At the CAM-B3LYP level, antimony replacing germanium (SbGe) in MgSc2GeO6 in R3, No. 146 (Sb doping level: 25%) shows a calculated energy gap between occupied and unoccupied states of 4.214 eV, a M_tot per cell of 1 μB and a largest single-site spin moment (m_max) of 0.354 μB.